First-principles data

| crystal | space group | system | theory | remark | specific surface energy [J/m2] |
|---|---|---|---|---|---|
| Cd1 Mg1 Se2 | P-4m2 | (100) face | r²SCAN | - | 0.46 |
| CuInSnSe4 | Imma | (121) surface | r²SCAN | - | 0.37 |
| Cd1 Hg2 Se1 Te2 | Cmc2_1 | (310) face | r²SCAN | - | 0.16 |
| Cu4 Ga1 Zn3 | P4/mmm | (100) face | r²SCAN | - | 1.21 |
| Ba3 Mg2 O12 Sr1 Te2 | R3m | (01-12) face | r²SCAN | - | 1.24 |
| Sc2RhAl | P4/mmm | (101) surface | r²SCAN | - | 1.56 |
| chalcopyrite zinc tin arsenide | - | (213) face | r²SCAN+rVV10 | - | 0.92 |
| Bi1 Nb1 O6 Ti1 | Pna2_1 | (001) face | r²SCAN+rVV10 | - | 0.97 |
| Ag2CuAsS4 | I-4 | (001) surface | r²SCAN | - | 0.32 |
| Hf2 N4 Zr1 | Cmcm | (023) face | r²SCAN | - | 1.73 |
| Ir5 Y6 | C2/m | (001) face | r²SCAN+rVV10 | - | 1.34 |
| SiTe2 | I-42d | (101) surface | r²SCAN+rVV10 | may be polar | 0.62 |